First-principles data

| crystal | space group | system | theory | remark | result | experiment |
|---|---|---|---|---|---|---|
| SiC (silicon carbide) | P4<sub>2</sub>/mnm, No. 136 | - | PET-OMat-S (machine-learned potential) | - | κ<sub>l</sub>,avg (300 K) 344.4 W m-1 K-1; κ<sub>L</sub> (⊥ c, 300 K) 288.1 W m-1 K-1; κ<sub>ph</sub> ∥ c at 300 K 456.9 W m-1 K-1; average κ<sub>L</sub> at 300 K (isotopically pure) 375.5 W m-1 K-1 | SiC (4H, P63mc): thermal conductivity = 4.9 W/(cm K) (300 K); SiC (6H, P63mc): thermal conductivity = 273 W/(m K) (single crystal, along c, 300 K, semi-insulating); SiC (hexagonal α, P63mc): thermal conductivity = 490 W/(m K) (single crystal, in the basal plane, 298 K) |
| Hf<sub>4</sub>RuAlC<sub>2</sub> | P-6m2, No. 187 | - | DFT-r2SCAN | - | calculated density 11.36 g/cc; mean NN distance 2.418 angstrom; lattice parameter a 3.229 angstrom; c 14.02 angstrom; avg. NN distance at the Hf site (3 neighbors) 2.278 angstrom | - |
| ordered In<sub>0.25</sub>Ga<sub>0.25</sub>Al<sub>0.5</sub>Sb | P-42m, No. 111 | - | MS0 | - | hole effective mass m<sub>h</sub>* harmonically averaged over directions 0.126 m_0 | - |
| H<sub>3</sub>F<sub>2</sub> | P1, No. 1 | at 4.5 GPa | HSE06+BSE | - | exciton binding energy (lowest direct state) 2.316 eV; lowest bright exciton energy 8.583 eV; refractive index at λ = 589 nm from the Bethe–Salpeter equation 1.419 | - |
| MgTlO6I | P312 | - | DFT-r2SCAN | - | lowest zone-center optical phonon frequency (negative if imaginary) 99.18 cm-1 | - |
| NbS<sub>2</sub> (niobium disulphide) | R-3m, No. 166 | -1.5% biaxial strain in the (0001) plane | TASK | - | density of states within about 0.2 eV of the Fermi energy 0.533 states/eV per atom; mean magnitude of the group velocity on the Fermi surface 4.876 10⁵ m/s | - |
| Cs2NbO3F | I4mm | - | SevenNet-0 (machine-learned potential) | without LO-TO splitting | ω<sub>max</sub>(Γ) 780 cm-1 | - |
| Ca<sub>2</sub>SnS<sub>3</sub> | Immm, No. 71 | - | PET-OMAD-S (machine-learned potential) | - | Debye temperature (elastic) 359.7 K | - |
| ordered CaBr<sub>3.5</sub>Cl<sub>0.5</sub> | P1, No. 1 | - | DFT-HSE06 | doubtful: it includes the strain energy of another functional's geometry | CaCl<sub>4</sub>–CaBr<sub>4</sub> mixing energy (P-1 endmembers as reference) 26.41 meV atom⁻¹ | - |
| La2GaFeO6 | R-3 | - | LAK | not the ground state | largest atomic spin magnetic moment 4.135 μ_B | - |
| SrHfV<sub>2</sub>O<sub>8</sub> | C2/m, No. 12 | - | DFT-PBEsol | - | lowest zone-center optical phonon frequency (negative if imaginary) 38.90 cm-1; average high-frequency dielectric constant 3.878; polarization-averaged long-wavelength refractive index 1.969 | - |
| YScCSe | P6<sub>3</sub>mc, No. 186 | - | DFT-r2SCAN | doubtful: so small a gap may close between the k-points | computed E<sub>g</sub> 0.03 eV | - |
| TiTa<sub>2</sub>Ru<sub>3</sub> | P4/mmm, No. 123 | - | r²SCAN+SOC | - | formation energy -0.52 eV atom⁻¹ | - |
| TaRu4Al3 | Pmmm | - | SevenNet-0 (machine-learned potential) | - | mean atomic volume 14.2 Å³ per atom | - |
| ordered In<sub>0.75</sub>Ga<sub>0.25</sub> | I4/mmm, No. 139 | - | optB88-vdW | - | computed E<sub>g</sub> 0.00 eV | - |
| MgBe<sub>2</sub>Sb<sub>2</sub> | P-3m1, No. 164 | - | DFT-r2SCAN | - | density of states within about 0.2 eV of the Fermi energy 0.050 states/eV per atom | - |
| CdTl4P4S | R3m | at 1.5 GPa | DFT-r2SCAN | - | lowest zone-center optical phonon frequency (negative if imaginary) 24.70 cm-1 | - |
| NaLiSe | P4/nmm, No. 129 | - | PET-OMat-S (machine-learned potential) | - | formation energy -1.19 eV atom⁻¹ | - |
| Cu<sub>6</sub>ZnGe | P-6m2, No. 187 | - | DFT-HSE06 | - | formation energy -0.05 eV atom⁻¹ | - |
| Sc<sub>2</sub>Y | I4/mmm, No. 139 | - | DFT-r2SCAN | - | density of states within about 0.2 eV of the Fermi energy 1.912 states/eV per atom; mean magnitude of the group velocity on the Fermi surface 2.178 10⁵ m/s; isotropic shear modulus μ (Hill approximation) 11.73 GPa; Young's modulus E in the Hill approximation 32.43 GPa; C11 73.38 GPa; C12 18.07 GPa | - |
| Sr<sub>2</sub>Sc<sub>2</sub>O<sub>5</sub> | C2/m, No. 12 | at 5 GPa | DFT-r2SCAN | - | lowest zone-center optical phonon frequency (negative if imaginary) 123.3 cm-1; average high-frequency dielectric constant 3.952; polarization-averaged long-wavelength refractive index 1.988 | - |
| ordered Mg<sub>0.2</sub>Zn<sub>0.8</sub>S | I-4, No. 82 | - | DFT-r2SCAN | - | mean atomic volume 20.2 Å³ per atom | - |
| ordered In<sub>0.5</sub>Al<sub>0.5</sub>P<sub>0.5</sub>Sb<sub>0.5</sub> | R3m, No. 160 | - | DFT-r2SCAN | - | mean atomic volume 27.5 Å³ per atom | - |
| KNa<sub>2</sub>BiBr<sub>6</sub> | R3, No. 146 | - | DFT-r2SCAN | - | total (electronic + ionic) dielectric constant 7.5 | - |
| Li<sub>2</sub>InBS<sub>4</sub> | I-4, No. 82 | - | DFT-HSE06 | - | lowest zone-center optical phonon frequency (negative if imaginary) 116.7 cm-1 | - |
| Ca<sub>2</sub>ZnNi<sub>2</sub> | Immm, No. 71 | - | DFT-HSE06 | - | computed E<sub>g</sub> 0.00 eV | - |
| HgSnAs2 | I-42d | - | DFT-PBEsol | - | formation energy 0.00 eV atom⁻¹ | - |
| AlPbO<sub>3</sub> | P-31m, No. 162 | -0.5% uniaxial strain along [11-20] | PET-OMat-S (machine-learned potential) | - | elastic strain energy 0.196 meV atom⁻¹; σ<sub>uniaxial</sub> (tensile > 0) -0.792 GPa | - |
| KGeAs | R3m | - | SG4 | - | mean atomic volume 26.8 Å³ per atom | - |
| MgZrRuAg | P4mm, No. 99 | - | DFT-r2SCAN | - | calculated density 7.498 g/cc; mean NN distance 2.764 angstrom; lattice parameter a 3.242 angstrom; c 6.835 angstrom; avg. NN distance at the Ag site (14 neighbors) 3.112 angstrom | - |
| In3GaAlN5 | R3m | - | DFT-HSE06 | - | computed direct band gap 1.300 eV | - |
| Ba<sub>2</sub>CrNbS<sub>6</sub> | Fm-3m, No. 225 | - | DFT (LDA) | not the ground state; doubtful: it includes the strain energy of another functional's geometry | formation energy -1.56 eV atom⁻¹ | - |